r2SCAN+rVV10 gives Tl2HgTe2 (P21/c) a shear modulus G of 7 GPa and a Young's modulus of elasticity of 18 GPa.